Computed values

compound, symmetry, system, method, remark, calculated bandgap [eV], measured
MoSTe, -, "atomically thin sheet, bilayer, parallel stacking, S above a hollow site", HSEsol, -, 0.28, -
BP, -, "atomically thin sheet, bilayer, one layer rotated by 180°, B at the hollow site", r2SCAN+rVV10, -, 0.66, -
CsCl-type LiAg, #221, -, DFT (r2SCAN), -, 0.00, -
rock-salt AgCl, -, -, PBE0@PBE, -, 3.12, band gap = 3.28 eV
HfZrCr2C2N2, #156, 1/1 superlattice, HSE03, not the ground state, 0.00, -
InAlPAs, #6, -, MS2, -, 1.23, -
In2TeSe, -, "atomically thin sheet, bilayer, one layer rotated by 180°, Se directly above In", DFT (r2SCAN), -, 1.23, -
InBPSb, #156, -, PBE+D3, -, 0.33, -
Cd2PCl, -, "atomically thin sheet, bilayer, 180° twist, Cd on top of Cd", hybrid DFT (HSE06), -, 0.27, -
CdZnO2, #115, -, BLYP, doubtful: the gap is so narrow that the bands may be crossed or inverted, 0.13, -
Pd2Ni2SeSTe2, #156, 2/2 superlattice, PBE+D2, -, 0.00, -
InSe, -, "atomically thin sheet, bilayer, parallel stacking, Se above a hollow site", PBE+D3(BJ), -, 1.03, -
HfNbCN, R3m, 2 + 2 superlattice, WC, -, 0.00, -
In4Sb3P, #215, -, hybrid DFT (HSE06), -, 0.29, -
SnGeSi4, #51, 2/2 superlattice, PBE0, -, 1.28, -
Th2N2BrCl, #99, 1/1 superlattice, hybrid DFT (HSE06), -, 3.72, -
Mo4S4Se3Te, #6, -, r2SCAN+D3(BJ), -, 0.66, -
MoS2, -, "atomically thin sheet, bilayer, 180° twist, S on top of S", WC, -, 1.53, -
GaBPSb, P3m1, -, HSE06@PBE, -, 1.25, -
SnGeSi6, #156, 1/1 superlattice, DFT-LDA, -, 0.00, -
SnSiO4, #113, -, SCAN, -, 2.77, -
InGaSSe, -, "atomically thin sheet, bilayer, one layer rotated by 180°, S directly above Ga", HSE06@PBE, -, 1.96, -
MoTe2, -, "sheet, two layers, parallel, Te over Te", HSE06@PBE, -, 1.49, -
SnGeSe2, #36, -, DFT (r2SCAN), -, 0.17, -